Computed values

r2SCAN-D4/SMD//B3LYP-D4 gives In-O bond breaking by aqueous H2O2 in the In(OH)2(H2O)-OSi(OH)3 cluster model of In silicate without splitting the etchant's O-O bond (explicit solvation by 3 further H2O, 1 mol dm⁻³ etchant, mechanism in which the metal first coordinates the new ligand) (remark: this method missed its lab check; includes the metal's uptake of water; the metal may hold too few waters; forms with a further bridge, which can be much lower, were left out) a Gibbs free energy of the reactant complex relative to the separated reactants at 25 °C of -49.9 kJ/mol, a G(TS1) − G(separated reactants) for In–O formation at 25 °C of -22.9 kJ/mol, a free energy of intermediate 1 (bond not yet cleaved, new ligand other than water bound to the metal) at 25 °C with respect to the separated reactants of -30.3 kJ/mol, a free energy of the second transition state (2 hydrogen transfers) with respect to the isolated reactants at 25 °C of -35.6 kJ/mol, a G_rel of intermediate 2 after coordination of a new non-water ligand to the metal and before bond cleavage (25 °C, reference: separated reactants) of -43.3 kJ/mol and a ΔG‡ of TS3 (step with 2 H transfers) with respect to the separated reactants at 25 °C of -26.0 kJ/mol.
r²SCAN gives interstitial platinum diffusion in B2Ti (#191) a Q_Bader(Pt), lowest-energy state of -1.65 e, a μ(Pt) in the lowest-energy state of 0 μB, a relaxation volume in the lowest-energy state of 26.7 Å^3, a d_min(Pt-B) in the lowest-energy configuration of 1.98 Å and a d_min(Pt-Ti) in the lowest-energy configuration of 2.49 Å.